Simulation summary

Experiment gives CaO (Fm-3m) a zone-centre TO phonon of 295 cm⁻¹. rock-salt CaO (Fm-3m) was studied in HSE06+D3, where its transverse optical phonon frequency at the Γ point equals 305 cm^-1. Measurements on PSi (Cmc21) find a formation enthalpy of -62 kJ/mol, or -0.321 eV/atom (298 K, relative to white phosphorus). Within PBE+D3, orthorhombic PSi (Cmc21) is found to have an E_f of -0.15 eV/atom.